Calculated properties

crystal	space group	case	functional	largest local spin magnetic moment μ_spin [μB]	expt.
Ca₂MnO₃	P3̄m1	Bi_Mn center, 1-in-4 replacement	r2SCAN	4.514	-
CsTe₂Ti	C2/c	-	HSE06	1.000	-
AlGa₃P₄	P3m1	Vac_Ga[0] center (site 6 of 6), 48-atom simulation cell	r2SCAN	0.407	-
MnS	Cmc2₁	-	optPBE-vdW	3.870	MnS (α, Fm-3m): ordered moment 5 μB (for Mn, low temperature, neutron diffraction)